r2SCAN with HSE06 band edges gives a Co3Tc/a-SiO2 stack (remark: a learned potential made the glass; doubtful) a p-type barrier height of 5.015 eV.

r2SCAN+rVV10 gives YScO3(110) grown on Ta2O5(100) a work of interfacial separation of 2.05 J/m2, a shortest distance across the interface of 1.98 Å and an interfacial dipole energy of -1.17 eV.

r2SCAN+rVV10 with HSE06 band edges gives CuSbS2(100) with a Te(10-10) overlayer a hole barrier from Te into CuSbS2 of 0.54 eV and an electron barrier from CuSbS2 into Te of -0.68 eV.

r²SCAN gives ZnTe(001) contacted by Ti2Pd3 a specific interfacial energy of 0.66 J/m2.

r2SCAN+rVV10 gives the scheelite-type LiYF4(112)/Ir(001) interface an interlayer distance at the interface of 2.11 Å.

HSE06 + SOC gives Al0.375Ga0.625N/In0.1875Al0.8125N on a (0001) GaN substrate an electron barrier from Al0.375Ga0.625N into In0.1875Al0.8125N of -0.105 eV and a calculated energy gap of Al0.375Ga0.625N of 3.881 eV.

r2SCAN+rVV10 predicts that the HfO2(100) (polar orthorhombic hafnia type)/Tl(0001) interface (remark: this method failed a lab check: a work of adhesion's change between two substrates) has a work of separation (WoS) of 0.46 J/m2, a work of adhesion (capped at twice the metal surface energy) of 0.46 J/m2 and a Young contact angle θ_Y of 91 °.

r²SCAN predicts that InAs(001) contacted by Cr3Si has a specific interfacial energy of 1.96 J/m2.

r2SCAN+rVV10 predicts that ErSb(100) grown on LaSe(100) has a work of interfacial separation of 1.51 J/m2, a shortest distance across the interface of 2.99 Å and an interfacial contact potential of 1.79 eV.

r2SCAN+rVV10 predicts that the ZrO2(110) (polar orthorhombic hafnia type)/RuAl(110) interface has an interlayer distance at the interface of 1.80 Å.

r²SCAN predicts that Zr in W at 650 K has a Gibbs energy of GB segregation of -0.835 eV, a lowest site segregation energy ΔE_seg of -0.948 eV and a volume change per dissolved impurity atom of 4.238 Å3.

r2SCAN+rVV10 gives the CuAl2-type Ta2B(101)/Li(110) interface a work of separation (WoS) of 2.32 J/m2, a work of adhesion (capped at twice the metal surface energy) of 1.10 J/m2, a Young contact angle θ_Y of 0 ° and an interlayer distance at the interface of 1.72 Å.

r2SCAN+rVV10 gives trigonal La2O3(0001) grown on YSF(0001) a work of interfacial separation of 1.56 J/m2, a shortest distance across the interface of 2.14 Å and an interfacial dipole energy of -1.71 eV.

r2SCAN+rVV10 predicts that t-ZrO2(101) grown on Bi2GeTe4(0001) has a work of interfacial separation of 0.38 J/m2, a shortest distance across the interface of 2.97 Å and an interfacial dipole energy of 0.13 eV.

r²SCAN gives a crystalline VWN2/a-ZrO2 stack (remark: a learned potential made the glass) a vacuum WF of the gate electrode with the dielectric removed of 3.543 eV and a rigid work of separation of 2.337 J/m2.

r2SCAN with HSE06 band edges predicts that Si(111) contacted by HfSi, with Bi segregated at the interface (remark: this method failed its lab check) has an n-type barrier height of 0.04 eV and a p-type barrier height of 1.08 eV.

dielectric-dependent PBE0 gives a-Zn0.8Tm0.2O0.94N0.1 on top of GaN (remark: a learned potential made the glass; 4f levels left out) a calculated E_g of the dielectric of 3.031 eV.

r²SCAN predicts that largely disordered IrTl on amorphous HfO2 with 4.5 O/nm² between them (remark: a learned potential made the glass; this method failed its lab check) has a Φ_m,eff of 5.044 eV.

r2SCAN+rVV10 predicts that Pnma SrZrO3(010) on Fm-3m CrN(100) has a work of interfacial separation of 2.67 J/m2, a shortest distance across the interface of 2.06 Å and an interfacial dipole energy of -1.14 eV.

r2SCAN+rVV10 with HSE06 band edges predicts that I-42d CuAlSe2(110) on F-43m ZnS(110) (remark: this method missed its lab check) has an electron barrier from ZnS into CuAlSe2 of -0.01 eV.

r2SCAN+rVV10 predicts that Ni3P(100) grown on ScN(100) (remark: this method failed a lab check: work of separation) has a work of interfacial separation of 2.37 J/m2.

r2SCAN+rVV10 with HSE06 band edges gives rhombohedral Al2O3(01-12) with a HfS3(001) overlayer a hole barrier from HfS3 into Al2O3 of 1.25 eV and an electron barrier from Al2O3 into HfS3 of -5.01 eV.

r2SCAN+rVV10 predicts that Co2FeSi(110) grown on GdGaO3(001) has a shortest distance across the interface of 1.91 Å and an interfacial dipole energy of 1.18 eV.

r2SCAN+rVV10 gives Ia-3 Y2O3(110) on R-3 ZnTiO3(10-14) a work of interfacial separation of 1.69 J/m2, a shortest distance across the interface of 1.86 Å and an interfacial dipole energy of -2.25 eV.